Simulation summary

La$_3$Ta$_2$As$_2$N$_4$ (space group I4/mmm); r2SCAN meta-GGA; interband imaginary permittivity ε″ at 3 eV 10; interband imaginary permittivity ε″ at 5 eV 7.7
Cu$_5$In (space group C2/m); r2SCAN meta-GGA; interband imaginary permittivity ε″ at 0.5 eV 32; interband imaginary permittivity ε″ at 0.75 eV 8.5; interband imaginary permittivity ε″ at 1 eV 3.6; interband imaginary permittivity ε″ at 1.25 eV 2.0; interband imaginary permittivity ε″ at 1.5 eV 1.4; interband imaginary permittivity ε″ at 2 eV 1.9
KBaHg6 (space group P-6m2); r2SCAN meta-GGA; interband imaginary permittivity ε″ at 0.5 eV 112; interband imaginary permittivity ε″ at 0.75 eV 37; interband imaginary permittivity ε″ at 1 eV 16; interband imaginary permittivity ε″ at 1.25 eV 7.5; interband imaginary permittivity ε″ at 1.5 eV 8.0; interband imaginary permittivity ε″ at 2 eV 3.1
Cr5B2P (space group I4/mcm); r2SCAN meta-GGA; interband imaginary permittivity ε″ at 0.5 eV 72; interband imaginary permittivity ε″ at 0.75 eV 51; interband imaginary permittivity ε″ at 1 eV 44; interband imaginary permittivity ε″ at 1.25 eV 33; interband imaginary permittivity ε″ at 1.5 eV 32; interband imaginary permittivity ε″ at 2 eV 24
YAu$_4$Ga$_2$Al (space group R$\bar{3}$m); r2SCAN meta-GGA; interband imaginary permittivity ε″ at 3 eV 14; interband imaginary permittivity ε″ at 5 eV 5.2
Ba$_2$PtZn$_3$Sn$_4$ (space group P$\bar{4}$m2); r2SCAN meta-GGA; interband imaginary permittivity ε″ at 3 eV 12; interband imaginary permittivity ε″ at 5 eV 7.3
AcRePO (space group P4/nmm); r2SCAN meta-GGA; interband imaginary permittivity ε″ at 0.5 eV 2.1; interband imaginary permittivity ε″ at 0.75 eV 6.2; interband imaginary permittivity ε″ at 1 eV 9.8; interband imaginary permittivity ε″ at 1.25 eV 7.3; interband imaginary permittivity ε″ at 1.5 eV 7.2; interband imaginary permittivity ε″ at 2 eV 4.1
MgSc$_3$Hf$_2$N$_6$ (space group C2/m); r2SCAN meta-GGA; interband imaginary permittivity ε″ at 3 eV 3.8; interband imaginary permittivity ε″ at 5 eV 5.0
Sr2Pd4Bi3 (space group Cmce); r2SCAN meta-GGA; interband imaginary permittivity ε″ at 0.5 eV 76; interband imaginary permittivity ε″ at 0.75 eV 42; interband imaginary permittivity ε″ at 1 eV 30; interband imaginary permittivity ε″ at 1.25 eV 20; interband imaginary permittivity ε″ at 1.5 eV 19; interband imaginary permittivity ε″ at 2 eV 12
CdSnSbAs (space group R3m); r²SCAN+rVV10; interband imaginary permittivity ε″ at 0.5 eV 2.5; interband imaginary permittivity ε″ at 0.75 eV 2.3; interband imaginary permittivity ε″ at 1 eV 3.7; interband imaginary permittivity ε″ at 1.25 eV 8.9; interband imaginary permittivity ε″ at 1.5 eV 12; interband imaginary permittivity ε″ at 2 eV 9.4
Ni2TmP2 (space group I4/mmm); r2SCAN meta-GGA; interband imaginary permittivity ε″ at 3 eV 13; interband imaginary permittivity ε″ at 5 eV 8.0
CaPdAs2 (space group Cmcm); r2SCAN meta-GGA; interband imaginary permittivity ε″ at 3 eV 7.2; interband imaginary permittivity ε″ at 5 eV 7.6